r²SCAN gives TiRu3Al6 (Amm2) a longest Al–X distance (X = first-shell neighbor) of 3.114 Å.
HSE06@PBE gives wurtzite AlP (P63mc) a calculated E$_{g}$ (direct) of 3.227 eV. When AlP (cubic, F-43m) is measured, the smallest direct gap is 3.6 eV (4.2 K, at Γ point).
PET-OMat-S (machine-learned potential) predicts that tetragonal Ga$_{2}$Ta$_{3}$ (P4/mbm, tetragonal) ((110)-plane biaxial strain: +2%) has a mean atomic volume of 17.2 A^3/atom.
optB86b-vdW gives orthorhombic ReMo$_{2}$WSe$_{8}$ (Pmm2, orthorhombic) (remark: doubtful: it includes the strain energy of another functional's geometry) a formation energy of -0.51 eV/atom.
SCAN predicts that tetragonal La$_{2}$S$_{2}$Te (I4/mmm, tetragonal) (external pressure of 2 GPa) has a calculated VBM–CBM gap of 1.53 eV.
GGA-PBE gives tetragonal SnSiGe$_{2}$ (P$\bar{4}$m2, tetragonal) ((001)-plane biaxial strain: -1%) a lattice strain perpendicular to the (001) planes of 0.758 %.
LAK gives monoclinic NbTaN$_{2}$ (Pc, monoclinic) (remark: doubtful) a CBM effective mass of 0.57 m_e.
GGA-PBEsol predicts that a freestanding sheet of Sn$_{3}$ZrS$_{8}$ has a conduction band minimum below the vacuum level of 5.88 eV.
GGA-PBE predicts that alpha-MnAs (P6$_{3}$/mmc, hexagonal) has a formation energy of -0.25 eV/atom. Experimentally, MnAs (P63/mmc) has a formation enthalpy of -59 kJ/mol (single crystal, 298.15 K).
GGA-PBE gives tetragonal Fe$_{2}$CdO$_{4}$ (I4$_{1}$/amd, tetragonal) ((001)-plane biaxial strain: +1%) (remark: doubtful: so small a gap may close between the k-points) a calculated VBM–CBM gap of 0.03 eV. In the lab, Fe2CdO4 (Fd-3m) shows a band gap of 2.3 eV (n-type).
GGA-PBEsol gives orthorhombic VZr$_{3}$N (Cmcm, orthorhombic) a magnetic moment of 0.44 μB/atom.
GGA-PBE predicts that orthorhombic VW$_{2}$TiSi$_{4}$ (Pmm2, orthorhombic) has a D(E) averaged from about 0.2 eV below to about 0.2 eV above E$_{F}$ of 0.558 states/eV per atom.